First-principles data

HfZrO4 [Pc], F on O's site next to Y on Zr's site, polar orthorhombic phase, Hf and Zr in alternate (001) planes, charge -1, spin 1/2, on the O site with 1 Hf and 2 Zr at a mean 2.11 Å, about C1 symmetry, nucleus: O with 2 Zr at 2.01 to 2.21 Å and 1 Hf at 2.08 Å, 2.21 Å from the atom with the most spin | PBEsol on HSE06 geometries (remark: this charge is never the stable one) | isotropic ¹⁷O hyperfine coupling a -3.30 MHz | axial ¹⁷O hyperfine coupling b (A∥ = a + 2b) -2.85 MHz | quadrupole coupling eQVzz/h of ¹⁷O 1.43 MHz | net spin on the atom (in its Voronoi cell) 0.048 electrons
the reaction CH3OH* → CH3* + OH* on Ru(10-15) precovered with 8.9 CO per nm², 1.35 nm² cell | RPBE//rev-vdW-DF2 (remark: the layer rearranges into a higher form than its reference, and a lower one may exist; the search may have missed a lower arrangement of the layer; the reactant is unbound in this method, so this means little) | activation barrier from the adsorbed reactant 1.62 eV
MgAl2O4 in the amorphous state, reaction Al-O + HF → Al-F + H-O of one molecule with one Al-O bond, one low-TS site: 1.84 Å Al–O bond, target Al with 5 O nearest neighbours, departing O with 2 Al and 1 Mg nearest neighbours at angles of 94° and 141° to the bond, after reaction (product) | r²SCAN+rVV10 (remark: a learned potential made the glass; other bonds change too; the attacked bond doesn't fully break) | Bader charge of the attacked Al 2.52 e | Bader charge of the leaving O -1.49 e | Bader charge of the molecule's F -0.88 e | Bader charge of the transferred H 0.62 e
bare TiO2 anatase (101) surface, F atom (bonded to C, and to Ti of the surface) of intact adsorbed CHF3, surface concentration Γ = 0.86 nm⁻² | r²SCAN on r²SCAN+rVV10 geometries | Bader charge of F (ground state) -0.68 e | Bader charge of F (with the core hole, counting its charge) 0.04 e | adsorbate's gain of Bader electrons with the core hole (which overstates the charge transfer) 0.07
a free-standing (011) film of 6 cation layers cut from polar orthorhombic (Pca21) ZrO2, polar axis c, bare | one-shot HSE06 on r²SCAN+rVV10 orbitals and geometries (remark: not checked against measurements; it may have no barrier to the lower form; only metastable; the k-mesh can miss a band edge) | ionisation energy (polarization's positive face) 5.96 eV | ionisation energy (polarization's negative face) 7.03 eV | electron affinity (polarization's positive face) 1.31 eV | electron affinity (polarization's negative face) 2.37 eV | calculated band gap (counting any surface states) 4.66 eV
a shorted capacitor of polar (Pca21) Hf0.5Zr0.5O2 (001) between Ti-ended TiN(111) electrodes, 8 cation planes thick, ordered alloy, rock-salt TiN strained to fit the film, abrupt single-domain model, polarization counted from cubic fluorite, with 1/2 O removed and 1/2 F added for each outermost cation at its top interface, polarized away from the top interface, at the interface that the polarization points away from | r²SCAN+rVV10 (remark: not checked against measurements; the film became distorted at an interface) | areal density of contacts from the film's O to the electrode's Ti 11.4 per nm² | shortest length of contacts from the film's O to the electrode's Ti 2.03 Å | mean length of contacts from the film's O to the electrode's Ti 2.12 Å | areal density of contacts from the film's F to the electrode's Ti 6.3 per nm² | shortest length of contacts from the film's F to the electrode's Ti 2.03 Å | mean length of contacts from the film's F to the electrode's Ti 2.18 Å
a-SiO2 with 4.1 F atoms/nm², etch step (*O)2SiF2 + HF(g) + HF(g) → (*O)SiF3 + *OH + HF(g) (HF breaking the Si-O back bond, with a second HF as the proton's relay; once the site has reacted with 1 HF), cleavage of the 1.60 Å bond of the Si initially coordinated by F at 1.56 and 1.57 Å and O at 1.60 and 1.60 Å, cell area 1.45 nm² | HSE06-D3(BJ)//r²SCAN+rVV10 with a ωB97M-V cluster correction (remark: r2SCAN+rVV10 missed its lab check on barriers; a higher saddle may lie on the way; one patch of a glass that a learned potential made; one site of one small amorphous model; the surface is metastable, as it has a lower form) | activation barrier (from the adsorbed state) 0.98 eV | transition-state energy (relative to the separated reactants) 0.24 eV | reverse barrier (from the adsorbed products) 1.23 eV
TiSi2O6 in the amorphous state, reaction Si-O + H2O → Si-OH + H-O of one molecule with one Si-O bond, attack on the Si of one SiO4 unit, at a 1.64 Å bond selected for a low-lying product, leaving O shared by 1 Si and 1 Ti at an angle of 140° | rev-vdW-DF2 on r²SCAN+rVV10 geometries (remark: barely checked against measurements; a learned potential made the glass; other bonds change too; probably about 0.2 eV too low, to judge by coupled cluster on molecules; the search is unsure in glasses with a metal; includes the molecule's move from another atom, where it may react more easily) | activation barrier (from the molecule's lowest state beside the bond) 1.17 eV
Pd interstitial in a-Si3N4, q = 0, cell-to-cell mean | r2SCAN (remark: a learned potential made the glass) | Bader charge of Pd (at the transition state of migration) -0.19 e | net spin moment (at the transition state of migration) 0.0 μB | distance from Pd to its nearest atom (at the transition state of migration) 2.13 Å | strain energy of the glass (at the transition state of migration) 1.85 eV
B4 zinc monoxide, Ag_Zn defect, lowest-energy structure taken separately for each charge | DD-r²SCAN (remark: not checked against measurements) | relaxation volume (charge 0) 6.9 Å³ | slope of the formation energy with tensile biaxial strain in the (001) plane (charge 0) -111 meV/% | slope of the formation energy with tensile strain under uniaxial stress along [100] (charge 0) -30 meV/%
In-substituted m-phase HfO2 (P21/c) with an In cation fraction of 6.25% and a compensating O-vacancy fraction of 1.56%, in-plane cell vectors of the polar phase's (111) plane scaled by 0% biaxial strain, own orientation of lowest energy, one special quasi-random Hf30In2O63 cell | LDA (remark: not checked against measurements; the monoclinic phase is strongly distorted) | energy relative to the polar Pca21 film 50.2 meV per formula unit
a-In–Ga–Zn–O with cation ratio In:Ga:Zn = 1:2:1, O atom (bonded to 2 In and 2 Ga; 2.73 Å from the defect) at an O vacancy with two H 2.2 and 4.7 Å away (charge +2; as one H on metal and a hydroxyl; the missing O was bonded to 2 In, 1 Ga and 1 Zn; the metals nearest to the vacant site are Zn at 2.0 Å, Ga at 2.1 Å, In at 2.5 Å, In at 2.9 Å and Ga at 3.2 Å) | HSE06 on r²SCAN geometries (remark: such values missed their lab check; a learned potential made the glass) | quadrupole coupling C_Q of ¹⁷O -2.63 MHz
cubic triniobium aluminide [Pm-3n], suspended (100)-oriented film, 0.72 nm in thickness,, 5 atomic layers thick, two Al/Nb-terminated surfaces, T = 300 K, current parallel to the more resistive in-plane <100> axis | PBEsol on rescaled r²SCAN geometries (remark: not checked against measurements; functionals differ widely on its moments) | ballistic conductance per width (Fermi level shifted by -0.2 eV) 6.15 G₀/nm | ballistic conductance per width (Fermi level shifted by -0.1 eV) 6.40 G₀/nm | ballistic conductance per width (Fermi level shifted by +0.1 eV) 3.54 G₀/nm | ballistic conductance per width (Fermi level shifted by +0.2 eV) 4.23 G₀/nm
gas-phase ion-pair formation e⁻ + ScH(NEtMe)2 → Sc(NEtMe)2⁺ (rearranged) + H⁻ + e⁻ | PBE0-D3(BJ)//ωB97X-D3(BJ) (remark: not checked against measurements) | thermochemical threshold energy at 0 K 7.27 eV
InGaZnO4 in the amorphous state, In atom (bonded to 6 O; 2.93 Å from the defect) at an O vacancy with one H 2.3 Å away (charge -1; as H on metal; the missing O was bonded to 1 In and 2 Ga; the metals nearest to the vacant site are Ga at 1.5 Å, Zn at 1.6 Å, Zn at 2.3 Å, Ga at 2.5 Å and Ga at 3.0 Å) | r2SCAN (remark: such values missed their lab check, which had only other elements; a learned potential made the glass; metals trap two of the electrons, and in HSE06 such forms are almost never as stable as charge +1; the sign means little, as η is near 1) | quadrupole coupling C_Q of ¹¹⁵In 150 MHz | field-gradient asymmetry η 0.92
B1 magnesium monoxide, Sb_Mg defect, charge state -1 | PBEsol (partly with r²SCAN force constants) + T-matrix (remark: not checked against measurements; the defect's scattering is probably a little low; a charged defect's resonance can depend on the cell's size) | lowest resonant phonon-scattering frequency (sharp or broad, from the scattering phase shifts) 2.1 THz